Ag3Cu3Sn2 (space group Pm) by revPBE -> electronic density of states near the Fermi level (within about 0.2 eV) 0.298 states/eV per atom
CoAl2B6 (space group R-3m) by DFT (PBEsol) -> electronic density of states near the Fermi level (within about 0.2 eV) 0.379 states/eV per atom, spin polarisation in the vicinity of the Fermi level -50.57 %, largest single-site spin moment (m_max) 1.364 μB
Nb3WC2 (space group Cm), -0.5% uniaxial strain parallel to [001] by SCAN -> electronic density of states near the Fermi level (within about 0.2 eV) 0.400 states/eV per atom
δ′-Ti2N (space group I4_1/amd), ε_biax = -0.5% in the (100) plane by DFT (PBEsol) -> electronic density of states near the Fermi level (within about 0.2 eV) 0.424 states/eV per atom, ΔE vs. the undeformed cell 1.016 meV atom⁻¹, mean biaxial stress (tension positive) -2.021 GPa
Ge2SbGaTe5 (space group P3m1), ε_biax = +1.2% in the (0001) plane by rev-vdW-DF2 (remark: doubtful) -> electronic density of states near the Fermi level (within about 0.2 eV) 0.267 states/eV per atom
ReB2-type RuB2 by rev-vdW-DF2 -> electronic density of states near the Fermi level (within about 0.2 eV) 0.342 states/eV per atom
GaB3N3Sb (space group Pmm2) by PBE+D3(BJ) -> electronic density of states near the Fermi level (within about 0.2 eV) 0.130 states/eV per atom
Ta2F (space group Fmmm) by DFT (PBEsol) -> electronic density of states near the Fermi level (within about 0.2 eV) 0.600 states/eV per atom, Fermi velocity averaged over the Fermi surface 5.073 10⁵ m/s
ordered Hf0.6Zr0.4N (space group Immm), ε_biax = -1% in the (100) plane by DFT (PBE) -> electronic density of states near the Fermi level (within about 0.2 eV) 0.296 states/eV per atom, ΔE vs. the undeformed cell 3.886 meV atom⁻¹, mean biaxial stress (tension positive) -5.250 GPa
Ag2YTe2F (space group Cmmm) by BLYP -> electronic density of states near the Fermi level (within about 0.2 eV) 0.205 states/eV per atom
Sr2TiRuO6 (space group P4/mmm) by LDA (VWN) -> electronic density of states near the Fermi level (within about 0.2 eV) 0.379 states/eV per atom
HfIr3 (space group Pm-3m) by DFT (r2SCAN) -> electronic density of states near the Fermi level (within about 0.2 eV) 0.644 states/eV per atom, Fermi velocity averaged over the Fermi surface 5.087 10⁵ m/s, melting point 2586 K; vs experiment: melting point 2470 °C (L1_2)